Calculated properties

With HSE06 hybrid DFT, we obtain for In on Hf's site next to a vacancy of O in monoclinic HfO2 (space group P21/c) (charge 0, spin 1/2, on the O site with 3 Hf at a mean 2.08 Å, about C1 symmetry, nucleus: Hf with 6 O at 1.99 to 2.22 Å, 3.26 Å from the atom with the most spin) (remark: this charge is never the stable one) a net spin on the atom (in its Voronoi cell) of 0.105 electrons, a net s spin on the atom (in its PAW sphere) of 0.002 electrons, a net p spin on the atom (in its PAW sphere) of 0.003 electrons and a net d spin on the atom (in its PAW sphere) of 0.036 electrons.

With r²SCAN on HSE06 geometries, we obtain for an Au-for-Si substitution in beta-Si3N4 (charge -2, spin 1/2, about C1 symmetry, nucleus: Au with 4 N at 2.04 to 2.16 Å, part of the defect and with the most spin) a net spin on the atom (in its Voronoi cell) of 0.454 electrons.

Calculations on a defect pair of the vacancy and an O interstitial in diamond cubic Si (charge +1, spin 1/2, about C2v symmetry, nucleus: Si with 4 Si at 2.33 to 2.38 Å, 2.33 Å from the atom with the most spin, mean of 2 alike) with HSE06 hybrid DFT yield a net spin on the atom (in its Voronoi cell) of 0.002 electrons, a net s spin on the atom (in its PAW sphere) of -0.001 electrons, a net p spin on the atom (in its PAW sphere) of -0.006 electrons and a net d spin on the atom (in its PAW sphere) of 0.003 electrons.

With PBEsol on HSE06 geometries, we obtain for Co on Si's site in 4H-SiC (space group P63mc) (4H polytype, charge -2, spin 3/2, on the hexagonal site of Si, about C3v symmetry, nucleus: Si with 4 C at 1.83 to 1.90 Å, 3.07 Å from the atom with the most spin, mean of 3 alike) a net spin on the atom (in its Voronoi cell) of 0.022 electrons.

Calculations on a H interstitial in zinc-blende SiGe (an ordered alloy, charge 0, spin 1/2, about C3v symmetry, nucleus: Ge with 4 Si at 2.41 to 2.75 Å, with the most spin) with PBEsol on HSE06 geometries (remark: this charge is never the stable one; probably depends on the cell's size; sensitive to the k-mesh) yield a net spin on the atom (in its Voronoi cell) of 0.080 electrons.

Calculations on a P-for-Si substitution in zircon-type HfSiO4 (charge -2, spin 1/2, about C1 symmetry, nucleus: O with 1 P at 1.80 Å and 2 Hf at 2.03 to 2.08 Å, 1.8 Å from the atom with the most spin) with r²SCAN on HSE06 geometries (remark: this charge is never the stable one) yield a net spin on the atom (in its Voronoi cell) of 0.124 electrons.

With PBEsol on HSE06 geometries, we obtain for a missing P atom in zinc-blende InP (space group F-43m) (charge 0, spin 1/2, about D2d symmetry, nucleus: In with 3 P at 2.57 to 2.65 Å, with the most spin, mean of 4 alike) (remark: this charge is never the stable one; a mean over unlike nuclei or directions) a net spin on the atom (in its Voronoi cell) of 0.109 electrons.

Calculations on a Cu-for-Si substitution in alpha-quartz SiO2 (charge +1, spin 2, about C2 symmetry, nucleus: Si with 4 O at 1.59 to 1.69 Å, 3.36 Å from the atom with the most spin, mean of 2 alike) with PBEsol on HSE06 geometries (remark: a lower, rearranged state exists) yield a net spin on the atom (in its Voronoi cell) of -0.005 electrons.

With DD-PBE0 on HSE06 geometries, we obtain for a Ti-for-Si substitution in sinoite (Si2N2O) (charge -1, spin 1/2, about C1 symmetry, nucleus: Si with 1 O at 1.64 Å and 3 N at 1.67 to 1.74 Å, 3.09 Å from the atom with the most spin) a net spin on the atom (in its Voronoi cell) of 0.008 electrons.